DFT results

r2SCAN+rVV10 run on ZrP2O6S in I-42d finished: total magnetic moment per atom = 0.00 μ_B/atom
r2SCAN with the coupling to phonons run on Be₄Au₃Pd in #146 finished: linear specific heat coefficient at the r2SCAN level = 8.42 mJ/(mol K²)